Simulation summary

formula	system	method	remark	result
the reaction SiH3F* → SiH3* + F* on Si-terminated hexagonal MoSi2(10-11)	-	rev-vdW-DF2	not checked against measurements	reaction energy E_rxn, non-interacting separate adsorbates -0.66 eV
a-HfO₂ with a surface OH coverage of 6.7 per nm²	reaction O-H* + Hf(NEtMe)4 → O-Hf(NEtMe)3* + HNEtMe (Hf(NEtMe)4 = tetrakis(ethylmethylamido)hafnium) at a full inhibitor layer of acetic acid (bound by AcOH + OH* → C2H3O2* + H2O; 6.7 per nm²), less one molecule per cell,, 1.19 nm² surface unit cell	HSE06-D3(BJ)//r2SCAN+rVV10	not checked against measurements; a surface atom is drawn up, over an unknown barrier; one patch of a glass that a learned potential made; the separated products may be too high	E(separated products) − E(separated reactants) -0.82 eV
CH₃N(CH₂)CHCHN(CH₂)CH₃* → CH₃N(CH₂)CHCN(CH₂)CH₃* + H* step on the Ni-terminated δ-Ni₂Si(100) slab (axes b < a < c)	-	r2SCAN+rVV10//rev-vdW-DF2	not checked against measurements	reaction energy E_rxn, non-interacting separate adsorbates 1.02 eV
bare Ru(0001)	reaction [I]* + Ru(EtCp)2 → EtCp* + [I]Ru(EtCp) (Ru(EtCp)2 = bis(ethylcyclopentadienyl)ruthenium) at a full inhibitor layer of iodoethane (bound by EtI → C2H4* + I* + ½ H2; 2.5 per nm²), 1.57 nm² cell	r2SCAN+rVV10	not checked against measurements	E(separated products) − E(separated reactants) 3.25 eV
Ge(001)-(2×1) with no spectator adsorbates around the reaction site	reaction CH3* + H* → CH4(g) (recombinative desorption) at the two atoms of one dimer (Ge-CH3 and Ge-H), surface cell area 2.56 nm²	RPBE//r2SCAN+rVV10	not checked against measurements	E_rxn to fully separated products 0.21 eV; surface reaction energy excluding product desorption 0.52 eV; desorption energy E_des (gaseous product) -0.32 eV
reaction Ir(EtCp)(chd)* → Ir(cyclo[CH2CHCHCHCHCH])(EtCp)* + H* on Ir(111)	chd: 1,3-cyclohexadiene	RPBE//rev-vdW-DF2	this method puts whole depositions too far uphill	reaction energy E_rxn, non-interacting separate adsorbates -1.53 eV
the reaction CO2* → CO* + O* on N-terminated ε-TaN(10-11)	-	r2SCAN+rVV10//rev-vdW-DF2	not checked against measurements	reaction energy E_rxn, non-interacting separate adsorbates -0.93 eV
reaction TiCl₂* + H* → TiCl* + HCl* on Si-terminated C54-TiSi₂(111)	-	optB88-vdW//rev-vdW-DF2	this method puts whole depositions too far uphill	reaction energy E_rxn, non-interacting separate adsorbates 1.23 eV
clean (100)-oriented TiN surface	reaction BuSH → SBu* + H* (by S-H scission, on the surface's metal atoms; BuSH = butanethiol), 1.16 nm² surface unit cell	rev-vdW-DF2//r2SCAN+rVV10	not checked against measurements	ΔE_r for forming the adsorbed products from the non-interacting reactants -1.02 eV
SiClF₂_ad → SiClF_ad + F_ad on PtSi (011) (Si-terminated, axes b < a < c)	-	optB88-vdW//rev-vdW-DF2	not checked against measurements	reaction energy E_rxn, non-interacting separate adsorbates -0.15 eV
the reaction MoO(OH)I2* → MoOI2* + OH* on Mo(111)	-	r2SCAN+rVV10//rev-vdW-DF2	this method puts whole depositions too far uphill; a bond is so stretched that an adsorbate may be little more than its pieces	reaction energy E_rxn, non-interacting separate adsorbates 0.11 eV
CH₃NCH₂* → CH₃NCH* + H* on Al/Ir-terminated IrAl(110)	-	RPBE//rev-vdW-DF2	not checked against measurements	reaction energy E_rxn, non-interacting separate adsorbates -0.50 eV
a-SiO₂ with a surface OH coverage of 4.1 per nm²	reaction O-H* + RuO4 → O-RuO3(OH)* at a full inhibitor layer of octylphosphonic acid (bound by OctPO3H2 + OH* → PC8H18O3* + H2O; 4.1 per nm²), less one molecule per cell,, 1.45 nm² surface unit cell	optB88-vdW//r2SCAN+rVV10	not checked against measurements; one patch of a glass that a learned potential made; the reference layer relaxed to a lower form; the slab has a lower form	ΔE_r for forming the adsorbed products from the non-interacting reactants 0.68 eV
reaction HiPr-amd* → iPr-amd* + H* on Co/Si-terminated CoSi2(110)	HiPr-amd: N,N'-diisopropylacetamidine, iPr-amd: N,N'-diisopropylacetamidinate	rev-vdW-DF2	not checked against measurements	reaction energy E_rxn, non-interacting separate adsorbates -0.16 eV
surface reaction Al(CH₃)₂Cl_ads → Al(CH₃)₂_ads + Cl_ads on single-crystal Ni(111)	-	rev-vdW-DF2	this method puts whole depositions too far uphill; a bond is so stretched that an adsorbate may be little more than its pieces; a pose with a barely broken bond is lower	reaction energy E_rxn, non-interacting separate adsorbates -0.20 eV
the reaction CH3CHCHC* → CH3CCHC* + H* on Ni/Si-terminated NiSi(111)	-	rev-vdW-DF2	not checked against measurements	reaction energy E_rxn, non-interacting separate adsorbates -0.41 eV
bare Cu2O(111)	ligand transfer O* + Hhfac → O-H* + hfac*, which hands hfac to a top Cu atom (originally bonded to 1 O), 1.24 nm² cell	HSE06-D3(BJ)//r2SCAN+rVV10	not checked against measurements	reaction energy from the separated reactants to the product -1.60 eV; reaction energy (from the separated reactants to the product, in the surface's lowest form found) -1.58 eV
hydroxylated monoclinic ZrO2(-111), with 4.5 bridging OH per nm²	reaction OH* + CF3COOH → O2CCF3* + H2O (surface group's replacement), 1.33 nm² cell	r2SCAN+rVV10	not checked against measurements	ΔE_rxn from the separated reactants to the separated products, at the most favourable site found -1.31 eV
Si(001)-(2×1):H surface, apart from the reacting sites	reaction SiH2CH3* + H* → SiH2* + CH4(g) (elimination from an adsorbed fragment; the group's CH3 leaves with the other site's H) at the two atoms of one dimer (Ge-SiH2CH3 and Ge-H), surface cell area 2.36 nm²	RPBE//r2SCAN+rVV10	not checked against measurements	ΔE_r at the best site identified, products at infinite separation 0.65 eV
the reaction TaCp(CO)* → Ta(Cp)* + CO* on Al-terminated Al3Ta(110)	-	rev-vdW-DF2	this method puts whole depositions too far uphill	reaction energy E_rxn, non-interacting separate adsorbates 1.15 eV
reaction NH* + O* → OH* + N* on Ru/Si-terminated CsCl-type RuSi(110)	-	RPBE//rev-vdW-DF2	not checked against measurements	reaction energy E_rxn, non-interacting separate adsorbates 0.35 eV
surface reaction COOH_ads → CO₂_ads + H_ads on single-crystal W(110)	-	RPBE//rev-vdW-DF2	not checked against measurements	reaction energy E_rxn, non-interacting separate adsorbates -0.72 eV
hydrogen-free a-SiOC containing 9 at.% carbon (Si₄₂C₁₀O₆₄ cell)	reaction Si-C + H2O → Si-OH + H-C of one molecule with one Si-C bond, for one 2.05 Å bond picked to give a low-energy transition state, where C bonded to 4 Si (at 100°, 101° and 113° to the bond) is displaced from Si bonded to 2 O and 2 C	r2SCAN on r2SCAN+rVV10 geometries	the same calculation in r2SCAN+rVV10 missed its lab check on reaction energies; the glass is a bond-switching model	ΔE_rxn (vs. free molecule + empty glass, negative = favourable) -0.89 eV
clean Si(001)-2×1	reaction SiH2Cl2(g) → SiHCl2* + H* (dissociative adsorption) at neighbouring atoms of two dimers in one row (bare Si and bare Si), 2.36 nm² cell	HSE06-D3(BJ)//r2SCAN+rVV10	not checked against measurements; the path was followed in a higher electronic state	reaction energy relative to the separated reactants -2.33 eV